We ran G0W0 from r²SCAN on CsB$_{3}$O$_{5}$ (P2$_{1}$2$_{1}$2$_{1}$) (geometry: r2SCAN) and found that its calculated minimum direct band gap is 8.86 eV. In the lab, it shows an optical gap of 7.42 eV (absorption edge).
When Tl$_{2}$O (R-3m) is calculated with r²SCANh, the E$_{form}$ is -0.64 eV atom⁻¹. When it is measured, the formation enthalpy is -179 kJ/mol (298 K).
We ran HSEsol on B1 NbC and found that its lattice parameter along the a axis is 4.432 angstrom. Measurements on it find a = 4.47 Å (face centered cubic).
When Ta$_{2}$Tl$_{4}$S$_{11}$ (P-1) is calculated with HSEsol, the calculated minimum direct band gap is 2.18 eV.